r2SCAN+rVV10 shifted to the HSE06 gap predicts that C20H26N4O6 [#2] has a zero-frequency electronic refractive index of 1.68, an ε_inf of 2.83, an index of refraction at 589 nm of 1.71, a Δn(λ → ∞) of 0.297, an optical birefringence at 589 nm of 0.324 and an Abbe's number of 35.

r2SCAN gives V6PtIn [Pm-3] a formation energy per atom of -0.20 eV atom⁻¹.

r2SCAN predicts that LaPdAu [#63] has a N_5d(EF) of La in states/(eV·La atom) of 0.68, a N_4f(EF) of La in states/(eV·La atom) of 0.065, a N_4d(EF) of Pd in states/(eV·Pd atom) of 0.10 and a N_5d(EF) of Au in states/(eV·Au atom) of 0.031.

r2SCAN predicts that Cu6AlSn [Pmm2] has an average volume per atom of 13.1 Å^3/atom.

r2SCAN predicts that YHf2Cu4Si4 [Immm] has a Vzz at the Cu nucleus of -1.28 ×10²¹ V/m², a Cu-site field-gradient asymmetry parameter of 0.84, a magnitude of CQ(Cu) of 6.83 MHz and a highest-frequency Cu NQR line of 3.80 MHz.

r2SCAN predicts that PdIn6 [P4/mmm] has an imaginary part of the interband dielectric function at 0.5 eV of 153, an imaginary part of the interband dielectric function at 0.75 eV of 110, an imaginary part of the interband dielectric function at 1 eV of 66, an imaginary part of the interband dielectric function at 1.25 eV of 44, an imaginary part of the interband dielectric function at 1.5 eV of 31 and an imaginary part of the interband dielectric function at 2 eV of 15.

r2SCAN predicts that IrPtGa2 [#123] has an imaginary part of the interband dielectric function at 3 eV of 14 and an imaginary part of the interband dielectric function at 5 eV of 7.5.

r2SCAN gives Sc12Pd6Bi [#204] an unscreened Drude plasma frequency ħω_p of 1.69 eV, a lowest plasmon frequency of 12.55 eV, an opaque-surface solar absorptance α_sol of 45 %, a luminous transmittance of a 10 nm thick film of 27 % and an avg. Im ε_inter for λ from 800 to 2500 nm of 40.

r2SCAN gives ScFeOs [#74] an imaginary part of the interband dielectric function at 3 eV of 17 and an imaginary part of the interband dielectric function at 5 eV of 9.7.

r2SCAN gives Y2Ir3Zn [R-3m] a ρλ along the worst axis of 15.2 ×10⁻¹⁶ Ω m².

r2SCAN gives LaAu3Si [I4mm] an ε1 at 633 nm of -8.9 and an imaginary dielectric function ε2(633 nm) of 12.

r2SCAN+rVV10 predicts that Na3LaAc2Te6 [C2/m] has an average Bader volume of Na of 10.5 Å³, an average Bader volume of La of 23.9 Å³, an average Bader volume of Ac of 27.2 Å³ and an average Bader volume of Te of 52.9 Å³.